Simulation summary

Calculations on the (101) surface of Fe3Co (Immm) (ending in half a plane of Fe over Fe and Co) with DFT-r2SCAN yield a μ_loc (topmost Fe atoms) of 3.10 Bohr magnetons and a μ_loc (topmost Co atoms) of 1.98 Bohr magnetons. With r2SCAN+U, we obtain for a (010) slab of Sr2CoRhO5 (Cmc2_1, no. 36) (outermost layer a half layer of O, subsurface Co) a μ_loc (topmost O atoms) of 0.41 Bohr magnetons and a μ_loc (topmost Co atoms) of 2.63 Bohr magnetons. With r2SCAN+U, we obtain for a (010) slab of alpha-Ni2SiO4 (outermost layer a half layer of Ni, subsurface O) a μ_loc (topmost Ni atoms) of 1.58 Bohr magnetons. Calculations on a (010) slab of GaV2O5 (P-1, no. 2) (outermost layer 2 O, subsurface 2 O and GaVO2) with DFT-r2SCAN yield a μ_loc (topmost V atoms) of 0.81 Bohr magnetons. Calculations on a (110) slab of Cu3Au-type MnZn3 (outermost layer a half layer of Zn, subsurface MnZn) with DFT-r2SCAN yield a μ_loc (topmost Mn atoms) of 3.92 Bohr magnetons. Calculations on a (11-20) slab of Cr5Al8 (R3m, no. 160) (outermost layer Al, subsurface Cr2Al3) with DFT-r2SCAN yield a μ_loc (topmost Cr atoms) of 3.25 Bohr magnetons. Calculations on the (110) surface of AgInCr4Se8 (F-43m) (ending in Cr over 2 Se) with DFT-r2SCAN yield a μ_loc (topmost Cr atoms) of 3.12 Bohr magnetons. Calculations on a (101) slab of CuMg4O5 (I4/mmm, no. 139) (outermost layer a half layer of Cu, subsurface O) with DFT-r2SCAN yield a μ_loc (topmost Cu atoms) of 0.08 Bohr magnetons. Calculations on a (110) slab of Ba4CoNbO8 (Cmmm, no. 65) (outermost layer a half layer of Co, subsurface BaO) with r2SCAN+U yield a μ_loc (topmost Co atoms) of 2.62 Bohr magnetons. With DFT-r2SCAN, we obtain for a (001) slab of V3Au2 (I4/mmm, no. 139) (outermost layer Au, subsurface V) a μ_loc (topmost V atoms) of 1.75 Bohr magnetons. With r2SCAN+U, we obtain for a (100) slab of bunsenite (NiO) (outermost layer NiO, subsurface NiO) a μ_loc (topmost Ni atoms) of 1.65 Bohr magnetons. Calculations on a (100) slab of Sc3Zr2Co2 (C2/m, no. 12) (outermost layer a half layer of Sc, subsurface Sc and Zr) with DFT-r2SCAN yield a μ_loc (topmost Co atoms) of 0.84 Bohr magnetons.